First-principles data

Task: estimate the r²SCAN+rVV10 result for Cmcm BaPd(111) on C2/m Ga4GeO8(001) (remark: this method failed a lab check: work of separation).
Answer: work of separation (WoS) 1.80 J m⁻²

Task: estimate the r²SCAN+rVV10 result for a VN(100)/PtP<sub>2</sub>(100) stack (remark: this method failed a lab check: work of separation).
Answer: work of separation (WoS) 1.91 J m⁻²

Q: What does r²SCAN+rVV10 give for MoB<sub>2</sub>(01−12) (rhombohedral MoB<sub>2</sub> structure) with a Sb(0001) overlayer?
A: The interfacial cleavage energy is 1.50 J m⁻², the W<sub>ad</sub> (capped at 2γ_metal) is 0.60 J m⁻², the contact angle θ is 0 degrees and the vertical distance across the interface is 1.98 Å.

Task: estimate the r²SCAN+rVV10 result for a LaMg<sub>2</sub>(100)/δ-NbN(100) stack.
Answer: work of separation (WoS) 1.94 J m⁻², minimum atom–atom distance between film and substrate 2.12 Å and contact potential difference 0.40 eV

Task: estimate the r²SCAN+rVV10 result for a TaS<sub>2</sub>(0001)/TaN(11-20) (P-6m2) stack.
Answer: work of separation (WoS) 2.10 J m⁻², minimum atom–atom distance between film and substrate 2.41 Å and contact potential difference 1.47 eV

Q: What does r²SCAN+rVV10 give for Pm-3m TiTc(110) on Pm-3m TmIn3(100)?
A: The work of separation (WoS) is 3.11 J m⁻², the minimum atom–atom distance between film and substrate is 2.59 Å and the contact potential difference is 0.98 eV.

Q: What does r²SCAN+rVV10 give for P-62m Pd2Si(11-21) on Fm-3m ScS(100)?
A: The work of separation (WoS) is 1.62 J m⁻², the minimum atom–atom distance between film and substrate is 2.61 Å and the contact potential difference is 2.29 eV.

Task: estimate the r²SCAN+rVV10 result for BaO(001) (rock salt structure) with a Pt(111) overlayer (remark: this method failed a lab check: a work of adhesion's change between two substrates).
Answer: interfacial cleavage energy 1.18 J m⁻², W<sub>ad</sub> (capped at 2γ_metal) 1.18 J m⁻² and contact angle θ 116 degrees

Q: What does r²SCAN+rVV10 give for a tetragonal BaTiO<sub>3</sub>(100)/hexagonal CdS(10-10) stack?
A: The work of separation (WoS) is 0.75 J m⁻², the minimum atom–atom distance between film and substrate is 2.22 Å and the interface dipole is -0.83 eV.

Task: estimate the r²SCAN+rVV10 result for a NbSb<sub>2</sub>(10-1)/ScSi(001) stack.
Answer: work of separation (WoS) 1.36 J m⁻², minimum atom–atom distance between film and substrate 2.51 Å and contact potential difference 1.17 eV

Task: estimate the r²SCAN+rVV10 result for Pnma SrCaSi(001) on C2/c Nb2O5(100).
Answer: work of separation (WoS) 1.56 J m⁻², minimum atom–atom distance between film and substrate 2.29 Å and interface dipole -2.45 eV

Q: What does r²SCAN+rVV10 give for a Cu<sub>2</sub>ZnSiS<sub>4</sub>(010)/BaMg<sub>2</sub>Bi<sub>2</sub>(10-11) stack?
A: The work of separation (WoS) is 0.50 J m⁻², the minimum atom–atom distance between film and substrate is 2.62 Å and the interface dipole is 0.46 eV.

Task: estimate the r²SCAN+rVV10 result for an YNiSb(100)/BeO(11-20) stack.
Answer: work of separation (WoS) 0.62 J m⁻², minimum atom–atom distance between film and substrate 2.00 Å and interface dipole 0.60 eV

Q: What does r²SCAN+rVV10 give for P63/mmc Zr(10-10) on Pnna GeAsSe(001) (remark: this method failed a lab check: work of separation)?
A: The work of separation (WoS) is 2.79 J m⁻².

Q: What does r²SCAN+rVV10 give for P4/nmm Ba2OTe(001) on Pbca HfO2(001)?
A: The work of separation (WoS) is 0.60 J m⁻², the minimum atom–atom distance between film and substrate is 2.74 Å and the interface dipole is -0.90 eV.

Task: estimate the r²SCAN+rVV10 result for P4/mmm MnIr(112) on Cmcm CaPtO3(110) (remark: this method failed a lab check: work of separation).
Answer: work of separation (WoS) 3.62 J m⁻²